DFT results

Q: What does r²SCAN molecular dynamics give for one impact of a neutral 50 eV Kr atom on clean m-HfO₂(-111) (along the normal, aimed 0.1 Å from the highest Hf atom, closest distance of the line 1.69 Å to O at the top and 0.10 Å to Hf 0.9 Å below the top, with the slab at 0 K) (remark: not checked against measurements; one trajectory, not a mean)?
A: The kinetic energy of the reflected Kr is 9.03 eV, the share of its energy that the reflected Kr keeps is 18.1 %, the exit angle of the reflected Kr (from the normal) is 12 degrees and the scattering angle of the reflected Kr (from its incident direction) is 168 degrees.